Crystal  Symmetry  Functional  Remark  Highest optical phonon frequency at Γ [cm-1]
Al3Au5  Cmmm, orthorhombic  GGA-PBEsol  without LO-TO splitting  294
Ni2Ag2Sn3  Amm2  GGA-PBEsol  without LO-TO splitting  208